Simulation summary

* C15 ZrV2 [Fd-3m], neutral vanadium vacancy, 24-site supercell: r2SCAN meta-GGA (remark: doubtful) average outward displacement of the defect's nearest neighbors -0.105 angstrom
* Ta2NbRu3 [P4/mmm], neutral Ta-on-Nb antisite, 24-atom cell: GGA-PBEsol density of states N(E) averaged over approximately EF ± 0.4 eV 0.853 states/eV per atom
* ordered In0.5Ga0.5S [Pmn21]: r2SCAN meta-GGA electron band mass 0.50 m_e
* Nb2SnS [Imm2]: GGA-PBEsol density of states N(E) averaged over approximately EF ± 0.2 eV 0.420 states/eV per atom, Fermi-surface average of vF 3.427 10⁵ m/s